{"compound": "Hg4ZnSe2Te3", "space_group": "Cm, #8", "system": "neutral missing tellurium atom (VTe) (site 3 of 3), 30-atom cell", "method": "LDA", "calculated energy of the lowest unoccupied state relative to the highest occupied state [eV]": 0.000}
{"compound": "W2Rh3Zn", "space_group": "P4/mmm", "system": "(110) surface, 5.9 Å film", "method": "GGA-PBEsol", "surface formation energy [J/m2]": 3.0}